Simulation summary

Formula  Symmetry  Case  experiment  Functional  Remark  Result
Y3Sc2AlIn2N8  P2/m, no. 10  -  -  DFT-PBEsol  -  VRH shear modulus G 104.3 GPa; E_Hill 261.4 GPa; VRH Poisson's ratio 0.253; longitudinal sound velocity v_l (polycrystalline) 7.217 km/s; polycrystalline transverse sound velocity 4.148 km/s; elastic-constant Debye temperature T_D 592.2 K
SnPtO4  -  sheet  -  DFT-PBEsol  -  VBM depth below vacuum 7.3 eV
Ba2Au3Ga4Ge  C222, no. 21  -  -  HSE12s  -  DOS near E_F (about ±0.4 eV) 0.439 states/eV per atom
InSb  -  Sc_{In}, 1 in every 16 substituted  undoped InSb (zincblende, F-43m): band gap = 0.17 eV (300 K)  hybrid DFT (HSE06)  -  calculated width of the largest electronic gap close to E_F 0.707 eV; calculated HOMO-LUMO energy gap ΔE_HL 0.707 eV
Cs2ThH2S4  P-1, no. 2  -  -  DFT (r2SCAN)  -  hole conductivity effective mass (directional harmonic mean) 1.090 m0
Li3LaAs2  -  thin (10-10)-oriented layer, ca. 11 Å thick, outermost lithium exchanged for silver  -  hybrid DFT (HSE06)  -  VBM depth below vacuum 5.0 eV
ordered Cd0.25Zn0.75Te  Pmm2, no. 25  neutral V_{Zn} (site 1 of 2), 32 atoms per supercell  -  DFT (r2SCAN)  -  average outward movement of the atoms coordinating the defect site -0.141 Å; largest displacement magnitude among host-lattice atoms 0.187 Å
CoAgAl2  I-4m2  Cu substituting for Co, 1 in 9  -  SOGGA  doubtful: it includes the strain energy of another functional's geometry  ΔE_sub 0.2 eV
rock-salt CdS  -  Sn_{S}, 1 in every 16 substituted  -  DFT-PBEsol  doubtful: the moment doesn't fit the electron count, so bands are partly filled on this k-mesh  total magnetization of the cell 1.879 μ_B; maximum local spin moment 0.358 μ_B
(11-20)-oriented PtNi3 surface  R-3m, no. 166  6.5 Å thick  -  hybrid DFT (HSE06)  -  calculated band gap E_g 0.0 eV
(100)-oriented ordered Cd0.2Zn0.8S0.2Se0.8 surface  I-4m2, no. 119  4.0 Å thick  -  PET-MAD-S 1.6 (machine-learned potential)  -  surface energy γ 0.4 J/m^2
FrTl3I4  Cmmm, no. 65  Cd_{Tl} (site 1 of 2), 1 in every 12 substituted  -  DFT-PBEsol  -  ΔE_sub 1.3 eV
TaPt3Ni  C2/c  -  -  PET-OMat-S (machine-learned potential)  -  mean atomic volume 15 Å^3/atom
PtSSe  C2/m, no. 12  2D sheet, 1L  -  HSE06+D3  -  calculated band gap E_g 2.2 eV
clinohedrite (CaH2ZnSiO5)  -  neutral V_{H} (site 2 of 2), supercell size: 40 atoms, reference: pure elements  -  hybrid DFT (HSE06)  -  ΔE_f 3.3 eV
(110)-oriented AuGeP2 surface  I-42d, no. 122  9.8 Å thick  -  TASK  -  DOS near E_F (about ±0.2 eV) 0.256 states/eV per atom
Sc3ZnAl3Si2  P-62m  (10-10) surface, 11.6 Å film  -  DFT (r2SCAN)  -  surface energy γ 1.3 J/m^2
wolframite-type ScNbO4  -  Ba_{Sc}, 1 in every 4 substituted  -  DFT-PBEsol  -  total magnetization of the cell 0.999 μ_B; maximum local spin moment 0.155 μ_B
Zr2Si  I4/mcm, no. 140  Ru_{Si}, 1 in every 8 substituted  -  DFT (r2SCAN)  -  a-axis length 6.593 Å; c lattice constant 5.373 Å; doped-site bond distance d_avg, averaged over the 10 nearest neighbours 2.789 Å; volume change per atom 0.321 %
W2Sn2S7Se  Cm  neutral S vacancy (site 5 of 5), 36-atom cell, from the pure elements  -  DFT (r2SCAN)  -  ΔE_f 1.4 eV
HfMoO4  Cmmm, no. 65  neutral V_{O} (next to 1 Hf and 2 Mo), 24 atoms per supercell  -  TM  -  DOS near E_F (about ±0.4 eV) 0.324 states/eV per atom; total magnetization of the cell 8 μ_B; maximum local spin moment 1.689 μ_B
MgPd5Zn2  I4/mmm, no. 139  neutral V_{Mg}, supercell size: 32 atoms, reference: pure elements  -  hybrid DFT (HSE06)  doubtful: it includes the strain energy of another functional's geometry  ΔE_f 3.5 eV
(010)-oriented Ti3V2C5 surface  C2/m, no. 12  8.4 Å thick  -  hybrid DFT (HSE06)  -  DOS near E_F (about ±0.2 eV) 0.187 states/eV per atom
ScGaAl2N4  Cmmm  Si substituting for Ga, 1 in 4  -  DFT-PBEsol  -  ΔE_sub -0.5 eV